Calculated properties

| Crystal | Symmetry | Functional | Compression modulus [GPa] |
|---|---|---|---|
| Ca5Ge3 | I4/mcm | r²SCAN | 41 |